DFT results

## 3R-CuO2Sc
r²SCAN results
Bader volume averaged over Cu sites: 16.3 Å3
Bader volume averaged over Sc sites: 8.4 Å3
Bader volume averaged over O sites: 13.1 Å3